Calculated properties

r²SCAN run on cubic HfZn (100) surface (#221) finished: surface energy per unit area = 2.1 J m-2
r²SCAN run on BiTa3O9 (Pnma) finished: cell volume per atom = 12 Å³/atom